Calculated properties

magnesium orthosilicate (P-3m1), +2.4% uniaxial strain parallel to [1-100] by PBEsol -> E_strain 2.287 meV per atom, σ (uniaxial, tension positive) 2.804 GPa
MoRuIrO6 (P3m1) by HSE06 -> total magnetic moment per atom 0.21 μB per atom
FrPtH (Cmcm) by HSE06 -> bulk modulus B 21 GPa
PdSbAs (Pmn21) by PBEsol -> V/N 20.8 Å3/atom
CuMoF6 (R-3) by PBEsol -> V/N 13.2 Å3/atom
Ag4Pd4Ge (I4/mmm) by PBEsol -> wavenumber of the lowest-lying optical phonon at the Brillouin zone centre (negative if imaginary) 89.85 cm-1
brownmillerite barium indate, +2.4% uniaxial deformation along [100], cell otherwise fixed by r²SCAN -> mean nearest-neighbor separation 2.230 Å, shortest bond length from In to its first coordination sphere 2.062 Å, maximum first-shell bond length around indium 2.379 Å
CsIrTe2 (R-3m), +2.25% uniaxial deformation along [0001], cell otherwise fixed by PBEsol (remark: without LO-TO splitting) -> highest Γ-point phonon frequency 174 cm-1
LaAuSO2 (P21), biaxial ε∥ = -2.4%, (001) plane by HSE06 -> maximum first-shell bond length around sulfur 2.315 Å, out-of-plane strain normal to (001) 1.621 %
Ge5HfN8 (R-3m) by GLLB-SC -> electron effective mass m* 0.18 mₑ
cubic perovskite BaNbO3 (Pm-3m), at 5 GPa by PBEsol+SOC -> mean density of states in a window of roughly ±0.2 eV centred on EF 0.238 states/eV per atom
CsRb2InBr3Cl (Pm), +1.6% (001) biaxial strain, out-of-plane dimension fixed by r²SCAN (remark: without LO-TO splitting) -> highest Γ-point phonon frequency 129 cm-1